Within ωB97M-V/SMD//B3LYP-D4 with 12 explicit outer waters, the monocation [Pb(C₃H₄N₂)(OH)(H₂O)₂]⁺ in water solution (seesaw, singlet, ligand bound by 1 ring N, protonated at ring N; ligand, in any protonation state: pyrazole) is found to have a total IAO charge of the explicit outer hydration shell of 0.11 e.

the aqueous [Fe(C₄H₃O₆)(H₂O)₃] complex (octahedral, sextet, ligand bound by 1 alcohol O and 2 carboxyl O, protonated at alcohol O; ligand, in any protonation state: L-tartrate) was studied in ωB97M-V/SMD//B3LYP-D4 with 12 explicit outer waters, where its total IAO charge of the explicit outer hydration shell equals 0.12 e.